First-principles data

| formula | space group | system | functional | calculated band gap [eV] | experiment |
|---|---|---|---|---|---|
| hcp Pt | - | +4.5% biaxial strain in the (0001) plane | GGA-PBE | 0.00 | unstrained Pt (phase not stated): band gap = 0 eV (a metal, no gap) |
| B2 CoAl | Pm-3m | at 12 GPa | GGA-PBE | 0.00 | CoAl (Pm-3m) at ambient pressure: band gap = 0 eV (metallic, no gap) |
| cubic TiPbO3 | - | started as Pm-3m | MS2 | 1.87 | - |
| Al2Ge2O5 | P-3m1 | on the lattice of Sc2Ge2O5 | HSE | 1.57 | - |
| Zr2Mo3N5 | R-3m | on the lattice of Hf3Zr2N5 | WC | 0.00 | - |
| rock-salt InN | - | at 6 GPa | GGA-PBEsol | 0.26 | InN (wurtzite, P63mc) at ambient pressure: band gap = 0.69 eV (298 K) |
| SnTiBa2O6 | P4/mmm | at 9 GPa | PBE0 | 4.14 | - |
| HfSi5N8 | I-4 | - | HSE06@PBE | 4.78 | - |
| 2H-GaCuO2 | - | - | GLLB-SC | 1.86 | GaCuO2 (phase not stated): optical gap = 3.6 eV (direct absorption edge, at F and L points) |
| VMoCo2P4 | P-6m2 | -1.5% uniaxial strain along [0001] | rSCAN | 0.00 | - |
| GaN | Fmm2 | - | r2SCAN+rVV10 | 1.19 | GaN (2H, P63mc): band gap = 3.4 eV |
| PbCaO3 | I4/mcm | - | GGA-PBEsol | 0.16 | - |
| Cd2Mn2O7 | Fd-3m | - | r²SCAN | 0.00 | - |
| Cd2SnSe2Te | P3m1 | on the lattice of SnGe2Se2Te | DFT-LDA | 0.00 | - |
| Si2P2O | Cmc21 | +1% biaxial strain in the (001) plane | HSE | 2.34 | - |
| TaYO4 | P21 | - | PBE0@PBE | 5.71 | TaYO4 (phase not stated): optical gap = 5.1 eV (undoped, absorption and luminescence spectra) |